Simulation summary

Calculations on a surface Hf atom (bonded to 6 O, and to F of the adsorbate; 2.4 Å below the adsorbate-free surface's top heavy atom) beside reacted HF (split into F (on Hf) and H (on O)) on hydroxylated (-111) surface of monoclinic HfO2 (2.3 terminal OH/nm², 2.3 bridging OH/nm², 2.3 H2O/nm²) (adsorbate coverage of 0.76 per nm²) with HSE06 ΔSCF on r²SCAN+rVV10 geometries (remark: its lab check passed, but had no case like this; other products may be lower; less sure for a transition metal in a compound) yield a binding energy offset of the hafnium 4f7/2 photoemission peak from the substrate's own peak of 0.23 eV.